First-principles data

compound, symmetry, system, theory, surface energy per unit area [J/m^2]
KYO₂ (11-20) surface, "P6₃/mmc, no. 194", 3.4 Å film, PBEsol, 0.89